1. single Li atom on freestanding 1H-MoTe2 monolayer with an Te divacancy formed by removing the top and bottom Te atoms of one column: r2SCAN+rVV10 (remark: not checked against measurements) ΔE‡ for passage through the sheet, relative to the landing site 1.56 eV
2. one Pt atom on free-standing pristine monolayer 1H-MoS2, at 2% biaxial tension: rev-vdW-DF2 on r2SCAN+rVV10 geometries (remark: not checked against measurements) ΔE‡ for passage through the sheet, relative to the landing site 3.25 eV
3. isolated Bi atom on defective free-standing ML 1H-NbS2 (one V_S, upper S sublayer): RPBE on rev-vdW-DF2 geometries (remark: not checked against measurements; from below, a trap on the path costs more to leave) ΔE‡ for downward passage through the sheet, relative to the landing site on the upper face 4.54 eV, crossing barrier from the lower face to the upper face, with the landed adatom as initial state 3.80 eV
4. one Mo atom on defect-free freestanding single-layer InSe: rev-vdW-DF2 on r2SCAN+rVV10 geometries (remark: not checked against measurements; the top is a crossing of two electronic states; a trap on the path costs more to leave; the highest hop lies on one face, not in the crossing; assumes that the spin changes freely) ΔE‡ for passage through the sheet, relative to the landing site 0.09 eV